Calculated properties

| compound | symmetry | system | theory | remark | result |
|---|---|---|---|---|---|
| SnInTlHgI₄ | Cm | - | r2SCAN | - | volumetric mass density 6.055 g cm⁻³; average nearest-neighbor distance ⟨dNN⟩ 3.247 Å; a-axis lattice constant 14.44 Å; length of lattice vector b 4.693 Å; lattice parameter c 10.09 Å; angle between the a and c axes of the conventional cell 113.1 deg |
| AlTlMn₄ | Cmmm | - | PET-OMat-S (machine-learned potential) | - | G_VRH 71.69 GPa; aggregate Young's modulus Y (VRH) 187.8 GPa; polycrystalline Poisson's ratio ν (Hill average) 0.310; polycrystalline longitudinal sound velocity 5.284 km/s; transverse acoustic velocity vT in polycrystalline form 2.772 km/s; θD^el 388.8 K |
| Zn3RhGa2 | Immm | - | r2SCAN | - | theoretical energy band gap 0.00 eV |
| WMo₂H₃ | Cmcm | - | r2SCAN+SOC | - | atomic volume 8.7 Å³ per atom |
| Mg2Zn3S2Te3 | Imm2 | - | MACE-MPA-0 (machine-learned potential) | - | bulk modulus 41 GPa |
| AlPdCaSi₂ | I4̄m2 | - | LDA | - | formation energy from the elements -0.69 eV/atom |
| Pt5Zn3 | R-3m | - | HSE06 | - | theoretical energy band gap 0.00 eV |
| In₂Ni | Fm3̄m | +2% (001) biaxial strain, out-of-plane dimension fixed | r2SCAN | without LO-TO splitting | top zone-centre optical mode 161 cm-1 |
| TiWSi₃C₅ | P3m1 | uniaxial [112̄0] strain of -1.6% | PBEsol | doubtful: the cells may differ in a second way, such as a distortion that only some of them made, so their differences needn't come from the stated change | electronic density of states near the Fermi level (within about 0.2 eV) 0.258 states/eV per atom; strain energy per atom 0.332 meV/atom; uniaxial stress (+ tensile, − compressive) -4.041 GPa |
| NaK₃N₄F₂ | Cm | - | r2SCAN | - | average distance from the F site to its 6 nearest neighbors 2.617 Å |
| YHfZr2 | P4/mmm | - | HSE06 | - | formation energy from the elements 0.22 eV/atom |
| Mo₃P | Pm3̄n | - | r2SCAN+SOC | - | formation energy from the elements -0.16 eV/atom |
| AgLaSr₂F₈ | I4/mmm | - | HSE06+BSE | doubtful | lowest direct exciton binding energy 2.370 eV; refractive index at 589 nm including excitonic effects 1.565 |
| Ga₄InN₂As₃ | R3m | at a pressure of 3 GPa | r2SCAN | - | relative change in volume ΔV/V0 -3.269 % |
| Ga₂S₃ | Imm2 | ε_biax = +0.5% in the (001) plane | r2SCAN | - | longest S–neighbour distance in the first coordination sphere 2.326 Å; ε⊥ (normal to the (001) plane) -0.427 % |
| HfScRh2Cu2Si4 | C222 | - | HSE06 | - | theoretical energy band gap 0.00 eV |
| NaAg2InCl6 | R3 | - | PBEsol | - | softest optical mode frequency at q = 0 (negative if unstable) 39.41 cm-1 |
| CuRb₃I₂ | Immm | ε_biax = +1.5% in the (001) plane | HSE06 | - | softest optical mode frequency at q = 0 (negative if unstable) 36.75 cm-1 |
| Au₂LaSrSb₂ | P3̄m1 | - | r2SCAN | - | volumetric mass density 8.605 g cm⁻³; average nearest-neighbor distance ⟨dNN⟩ 2.936 Å; a-axis lattice constant 4.664 Å; lattice parameter c 8.850 Å; average distance from the Au site to its 3 nearest neighbors 2.719 Å |
| TiHfC | Pmn2₁ | - | optB86b-vdW | - | electronic density of states near the Fermi level (within about 0.2 eV) 0.659 states/eV per atom |
| Hf2WTiSi4 | Pmm2 | on the lattice of Nb2WTiSi4 | BEEF-vdW | - | electronic density of states near the Fermi level (within about 0.2 eV) 0.657 states/eV per atom |
| Ni₅Co₂Fe | P2/m | - | mBEEF | doubtful: it includes the strain energy of another functional's geometry | formation energy from the elements -0.06 eV/atom |
| KNaCaSn | F-43m | - | PBEsol | - | formation energy from the elements -0.29 eV/atom |
| TaWTi2C4 | R3m | - | HSE03 | - | atomic volume 10.3 Å³ per atom |
| ScSbO₄ | Cmmm | uniaxial [010] strain of +1.6% | LDA | - | theoretical minimum direct energy gap 1.588 eV |
| SnNi₃ | I4/mmm | ε_biax = -2% in the (110) plane | r2SCAN | - | softest optical mode frequency at q = 0 (negative if unstable) 166.7 cm-1 |
| gamma-MoC | - | +3% (101̄0) biaxial strain, out-of-plane dimension fixed | PET-OMAD-S (machine-learned potential) | - | softest optical mode frequency at q = 0 (negative if unstable) 491.7 cm-1 |
| AlB2P2As | I-4m2 | -1% biaxial strain in the (001) plane | PBEsol on HSE06 bands+SOC | - | electron mobility μe normal to the strain plane at 300 K 820.4 cm² V⁻¹ s⁻¹ |
| SnBi₁₂O₂₀ | I23 | - | HSE06 | - | softest optical mode frequency at q = 0 (negative if unstable) 39.20 cm-1 |
| Mo₂TiSi₂C₅ | R3m | ε_biax = +1% in the (0001) plane | PBEsol | - | electronic density of states near the Fermi level (within about 0.2 eV) 0.411 states/eV per atom; strain energy per atom 2.595 meV/atom; mean in-plane stress σ∥ (positive = tensile) 3.585 GPa |
| AlNiFeTa | F4̄3m | - | PBEsol | - | bulk modulus 187 GPa |
| Cd₂Sn₂As₂BiSb | C2 | - | PBEsol | - | atomic volume 31.6 Å³ per atom |